According to GGA-PBEsol, barium vanadium sulfide [Pm3̄m] has a ΔHf of -1.36 eV per atom.

According to MACE-MPA-0 (machine-learned potential), C₃Cr₂Ta₂Ti₂ [C2/m] has a ΔHf of -0.43 eV per atom.

At the r²SCAN level, CuFe₄Sc₅ [P4/mmm] (remark: doubtful: it includes the strain energy of another functional's geometry) shows a ΔHf of 0.08 eV per atom.

At the PET-MAD-S 1.6 (machine-learned potential) level, lithium hexafluoroplumbate [P321] shows a ΔHf of -2.61 eV per atom.

According to GGA-PBEsol, Au₅Si₃ [P4/mmm] has a ΔHf of 0.11 eV per atom.

According to r²SCAN, MgPt4PdSb [P4/mmm] has a ΔHf of -0.54 eV per atom.

According to GGA-PBEsol, ordered PbHf₀.₅Zr₀.₅O₃ [P4/mmm] has a ΔHf of -2.58 eV per atom.

According to GGA-PBEsol, Na2In2S3Te [C2] has a ΔHf of -0.77 eV per atom.

At the rSCAN level, CrF₆Sr [R3̄m] (remark: doubtful: it includes the strain energy of another functional's geometry) shows a ΔHf of -3.33 eV per atom.

At the GGA-PBEsol level, NaSr4Ta3O12 [Im-3m] shows a ΔHf of -2.93 eV per atom.

At the BEEF-vdW level, yttrium orthoferrite [Imma] (remark: doubtful: it includes the strain energy of another functional's geometry) shows a ΔHf of -2.39 eV per atom.

At the r²SCAN level, MgO₆PbTiZn [R3] shows a ΔHf of -2.23 eV per atom.

At the HSE level, Pt2Pd3 [I4/mmm] shows a ΔHf of -0.02 eV per atom.

According to LDA, Ir₂VZn [P4/mmm] (remark: doubtful: it includes the strain energy of another functional's geometry) has a ΔHf of -0.40 eV per atom.

At the LDA level, ordered Cd₀.₅Zn₀.₅Se₀.₅Te₀.₅ [R3m] shows a ΔHf of -0.31 eV per atom.

At the HSE level, Ba₂BiCu₂Sb [P4̄m2] shows a ΔHf of -0.57 eV per atom.

At the PET-OMat-S (machine-learned potential) level, CoPd₆Si₇ [P4/mmm] shows a ΔHf of -0.28 eV per atom.

According to MACE-MPA-0 (machine-learned potential), Ag₂O₄U [Cmmm] has a ΔHf of -1.83 eV per atom.

According to PET-MAD-S 1.6 (machine-learned potential), Ag₃SbTe₄ [C2/m] has a ΔHf of -0.07 eV per atom.

According to HSE, AgIn₂NaTe₄ [I4̄2m] has a ΔHf of -0.54 eV per atom.

According to r²SCAN, Ba₂Co₃O₅ [Immm] has a ΔHf of -1.80 eV per atom.

At the PET-OMAD-S (machine-learned potential) level, AsKLiTl [R3m] shows a ΔHf of -0.40 eV per atom.

According to r2SCAN+D3(BJ), Br₃I [P1̄] has a ΔHf of -0.36 eV per atom.

At the PET-MAD-S 1.6 (machine-learned potential) level, Cu₃Nb [Fm3̄m] shows a ΔHf of 0.12 eV per atom.

At the r²SCAN level, NSnY₂ [P6₃/mmc] shows a ΔHf of -1.32 eV per atom.

According to optB88-vdW, AlBi₃Mo₄N₁₂ [C2] (remark: doubtful: it includes the strain energy of another functional's geometry) has a ΔHf of -0.33 eV per atom.

According to rVV10, MoSe₈Ti₂Zr [C2/m] has a ΔHf of -0.93 eV per atom.

At the HSE level, AuCuSnTe₃ [P2₁/m] (remark: doubtful: it includes the strain energy of another functional's geometry) shows a ΔHf of -0.08 eV per atom.

At the MACE-MPA-0 (machine-learned potential) level, Ag₃Al₂PdZr₂ [P3m1] shows a ΔHf of -0.31 eV per atom.

According to GGA-PBEsol, Cs2YInI6 [P4/mmm] has a ΔHf of -1.39 eV per atom.

At the PET-MAD-S 1.6 (machine-learned potential) level, Ca3N2 [R-3c] shows a ΔHf of -0.95 eV per atom. In the lab, Ca3N2 (Ia-3) shows a formation enthalpy of -431.8 kJ/mol.

At the PET-OMat-S (machine-learned potential) level, Ti2Ni [I4/mcm] shows a ΔHf of -0.28 eV per atom. In the lab, Ti2Ni (Fd-3m) shows a formation enthalpy of -83.68 kJ/mol (298 K).